[ωB97M-V/SMD//B3LYP-D4] the aqueous cleavage of the Sn-O bond of Sn(OH)3-OSn(OH)3 (a cluster model of SnO2) by water, 1 further explicit water, in pure water, hydrolysis (remark: this method missed its lab check; includes the metal's uptake of water; the metal may hold too few waters; forms with a further bridge, which can be much lower, were left out): electronic energy of the entrance-channel complex relative to the separated-reactant asymptote = -95.6 kJ/mol, electronic barrier to Sn–O bond scission measured from the separated reactants = -64.5 kJ/mol, electronic energy of the product complex relative to the isolated reactants = -65.4 kJ/mol